Calculated properties

[RPBE ΔSCF on r2SCAN+rVV10 geometries] clean Pt(111), surface Pt atom (bonded to 9 Pt, and to Ru of the adsorbate; 0.2 Å above the adsorbate-free surface's top heavy atom) beside the adsorbed product of the step RuCp2 → C10H9Ru* + H* (RuCp2 dissociates at a C-H bond of a ring), coverage 0.94 per nm² (remark: its lab check passed, but had no case like this; the program warned about the relaxation's electronic state; the product may have lower forms): E_B(Pt 4f7/2) (E_F = 0, calibrated to one experimental line) = 70.82 eV, Pt 4f7/2 chemical shift referenced to the substrate's own Pt 4f7/2 line = -0.24 eV
[RPBE ΔSCF on r2SCAN+rVV10 geometries] clean Ru(0001), Pt atom (in C2H6Pt; bonded to 2 C, and to 3 Ru of the surface) of reacted Pt(MeCp)Me3 (split into C2H6Pt (on Ru), C6H7 (on Ru) and CH3 (on Ru)), coverage 0.99 per nm² (remark: its lab check passed, but had no case like this; its calibration, in a metal, may not carry over; other products may be lower; less sure for a transition metal in a compound): E_B(Pt 4f7/2) (E_F = 0, calibrated to one experimental line) = 71.67 eV